Calculated properties

Compound, Symmetry, System, Theory, Result
MoTaSe4, -, "atomically thin sheet, -3% uniaxial strain in its plane, at right angles to a shortest lattice vector", DFT-PBE, "density of states within about 0.2 eV of the Fermi energy 0.626 states/eV per atom; E_strain 9.201 meV/atom; in-plane uniaxial stress (+ tensile, − compressive) -2.873 N/m"
Ni2PdPtGe4, Pm, +4.5% shear strain between [100] and [010], vdW-DF-cx, density of states within about 0.2 eV of the Fermi energy 0.349 states/eV per atom
NbPbO3, Pm-3m, -3.6% biaxial strain in the (001) plane, DFT-PBEsol, density of states within about 0.2 eV of the Fermi energy 0.372 states/eV per atom; E_strain 45.56 meV/atom; mean in-plane normal stress in the tension-positive convention -16.76 GPa
Ti4InAlC2, P-6m2, -, DFT (LDA), density of states within about 0.2 eV of the Fermi energy 0.325 states/eV per atom
ReWS2Te2, P-6m2, -, PBE+D3(BJ), density of states within about 0.2 eV of the Fermi energy 0.344 states/eV per atom
AgIr3, Cmmm, on the lattice of Pt3Ag, DFT-PBE, density of states within about 0.2 eV of the Fermi energy 1.631 states/eV per atom; Fermi-surface average of vF 3.095 10⁵ m/s
Ni6Si2Ge, P-6, -, DFT-PBEsol, density of states within about 0.2 eV of the Fermi energy 0.341 states/eV per atom
ZrHfN2, P-3m1, +1.5% uniaxial strain along [11-20], DFT-PBEsol, density of states within about 0.2 eV of the Fermi energy 0.272 states/eV per atom
CoHgPd2O4, C2/m, -, revTPSS, density of states within about 0.2 eV of the Fermi energy 0.417 states/eV per atom
Al2Th3, P4/mbm, "+3% biaxial strain in the (001) plane, other dimensions held", DFT-r2SCAN, density of states within about 0.2 eV of the Fermi energy 1.156 states/eV per atom; E_strain 25.09 meV/atom; mean in-plane normal stress in the tension-positive convention 4.540 GPa
NiPtSi2, P4mm, +1% uniaxial strain along [100], DFT-r2SCAN, density of states within about 0.2 eV of the Fermi energy 0.246 states/eV per atom; Fermi-surface average of vF 5.847 10⁵ m/s; E_strain 0.425 meV/atom; applied uniaxial stress (σ > 0 for tension) 1.015 GPa
ε-Hf3N2, -, "+2% uniaxial strain along [0001], other dimensions held", PW91, density of states within about 0.2 eV of the Fermi energy 0.329 states/eV per atom